First-principles data

1. AsPO5 in P2_12_12_1, calculated at 300 K: r2SCAN median mean free path of heat carriers 47 nm, median group velocity v_g of the heat carriers 4.1 km s⁻¹, median τ_ph (heat carriers) 10 ps
2. natalyite (NaVSi2O6): r2SCAN+U and HSE06 high-frequency dielectric constant 3.07, ionic dielectric constant ε_ion 4.75, RI 1.75, birefringence 0.054, R (below E_g) 0.075, electronic polarizability 10.4 Å³ per formula unit